DFT results

In5Au3Ag2 (Pm) / PET-MAD-S 1.6 (machine-learned potential) (remark: doubtful: the cell and its end members may not have kept one structure) / energy of mixing from AgIn and AuIn in the Pm structure -23.13 meV/atom